DFT results

Formula, Case, Method, Remark, Result
amorphous InGaZnO₄ with an areal OH density of 6.9 groups/nm², "reaction O-H* + In(acac)3 → O-In(acac)2* + Hacac (first ligand exchange), 1.16 nm² supercell", RPBE//r²SCAN+rVV10, r2SCAN+rVV10 missed its lab check on barriers; crowded by its periodic images; one patch of a glass that a learned potential made, transition-state energy relative to the adsorbed state 1.01 eV; energy of the transition state above the separated reactants 2.15 eV; reverse barrier from the adsorbed products 0.04 eV
"methylated amorphous SiO₂ as a model for SiOCH, with 2.8 Si–CH₃ nm⁻² and 1.4 OH nm⁻²", "Mo(C6H6)2 adsorbed, surface cell area 1.45 nm²", rev-vdW-DF2//r²SCAN+rVV10, not checked against measurements; a structure isn't fully relaxed; one patch of a glass that a learned potential made; the slab may have a lower form, molecular ΔE_ads (negative for binding) -0.67 eV